First-principles data

Ti3Mo2Al (P4/mmm), at 8 GPa
functional: DFT-PBEsol
average volume per atom: 14.9 A^3/atom